HSE run on BiBO3 (P6322) finished: computed least direct gap = 4.29 eV
HSE run on LuOCl (P4/nmm) finished: computed least direct gap = 6.56 eV